Simulation summary

DFT-r2SCAN predicts that BaLa2PtO5 in #127 has a computed Eg of 2.71 eV.